## amorphous InGaZnO4 (cooled at 270 K/ps), In atom (bonded to 5 O; 2.71 Å from the defect) at interstitial H (charge -1; as a hydroxyl; nearest metals Ga at 2.5 Å, In at 2.7 Å, Zn at 3.0 Å, In at 3.4 Å and In at 3.5 Å)
r²SCAN results
remark: such values missed their lab check, which had only other elements; a learned potential made the glass; it may ionize in a larger cell; metals trap two of the electrons, and in HSE06 such forms are almost never as stable as charge +1
C_Q (e²qQ/h) of ¹¹⁵In: -216 MHz
quadrupole asymmetry parameter η: 0.61

## amorphous In-Ga-Zn oxide (In:Ga:Zn = 10:1:1), In atom (bonded to 5 O; to 6 O without the defect; 2.31 Å from the defect) at an O vacancy (charge 0; the missing O was bonded to 3 In; nearest metals In at 1.9 Å, In at 2.0 Å, In at 2.3 Å, In at 3.5 Å and In at 3.8 Å)
HSE06 on r²SCAN geometries results
remark: such values missed their lab check, which had only other elements; a learned potential made the glass; it may ionize in a larger cell
C_Q (e²qQ/h) of ¹¹⁵In: 180 MHz

## a-In₂O₃, In atom (neighbours O at 2.11, 2.13, 2.13, 2.20 and 2.27 Å; nearest metal In at 3.19 Å; 2.39 Å from the defect) at an O vacancy (charge +2; the missing O was bonded to 4 In; nearest metals In at 2.2 Å, In at 2.4 Å, In at 2.4 Å, In at 2.7 Å and In at 4.0 Å)
r²SCAN results
remark: such values missed their lab check, which had only other elements; a learned potential made the glass
C_Q (e²qQ/h) of ¹¹⁵In: -218 MHz
quadrupole asymmetry parameter η: 0.48

## amorphous In-Ga-Zn oxide (In:Ga:Zn = 5:1:3), In atom (bonded to 5 O; 2.95 Å from the defect) at an O vacancy (charge +2; the missing O was bonded to 1 Ga and 2 Zn; nearest metals Zn at 2.4 Å, Zn at 2.5 Å, Ga at 2.7 Å, In at 2.9 Å and Ga at 3.4 Å)
LAK on r²SCAN geometries results
remark: such values missed their lab check, which had only other elements; a learned potential made the glass
C_Q (e²qQ/h) of ¹¹⁵In: 255 MHz

## amorphous indium gallium zinc oxide with an atomic ratio of In:Ga:Zn = 3:1:2, In atom (bonded to 5 O at 2.02 to 2.25 Å), pristine, quenched model 4
r²SCAN results
remark: such values missed their lab check, which had only other elements; a learned potential made the glass
C_Q (e²qQ/h) of ¹¹⁵In: -209 MHz
quadrupole asymmetry parameter η: 0.34

## amorphous indium gallium zinc oxide with an atomic ratio of In:Ga:Zn = 2:2:1, In atom (neighbours O at 2.10, 2.11, 2.13, 2.14 and 2.28 Å; nearest metal Zn at 3.10 Å; 3.76 Å from the defect) at interstitial H (charge +1; as a hydroxyl; nearest metals Ga at 2.3 Å, Ga at 2.5 Å, Ga at 2.6 Å, In at 2.7 Å and In at 3.5 Å)
LAK on r²SCAN geometries results
remark: such values missed their lab check, which had only other elements; a learned potential made the glass; includes a lasting rearrangement of the glass; the sign means little, as η is near 1
C_Q (e²qQ/h) of ¹¹⁵In: -164 MHz
quadrupole asymmetry parameter η: 0.96

## amorphous indium gallium zinc oxide with an atomic ratio of In:Ga:Zn = 3:1:1, In atom (bonded to 5 O at 2.12 to 2.17 Å), pristine, quenched model 1
r²SCAN results
remark: such values missed their lab check, which had only other elements; a learned potential made the glass; the sign means little, as η is near 1
C_Q (e²qQ/h) of ¹¹⁵In: -147 MHz
quadrupole asymmetry parameter η: 0.94

## amorphous oxide of In and Ga in the atomic ratio 3:1, In atom (neighbours O at 2.12, 2.15, 2.15, 2.27 and 2.38 Å; H at 1.80 Å; nearest metal In at 3.30 Å; 1.8 Å from the defect) at interstitial H (charge -1; as H on metal; nearest metals In at 1.8 Å, In at 1.9 Å, Ga at 2.8 Å, Ga at 3.2 Å and In at 3.5 Å)
LAK on r²SCAN geometries results
remark: such values missed their lab check, which had only other elements; a learned potential made the glass; usually not the lowest form at this charge
C_Q (e²qQ/h) of ¹¹⁵In: -189 MHz
quadrupole asymmetry parameter η: 0.84

## amorphous indium gallium zinc oxide with an atomic ratio of In:Ga:Zn = 5:1:6, In atom (bonded to 5 O at 2.05 to 2.22 Å), pristine, quenched model 2
r²SCAN with semicore states results
remark: such values missed their lab check, which had only other elements; a learned potential made the glass
C_Q (e²qQ/h) of ¹¹⁵In: 137 MHz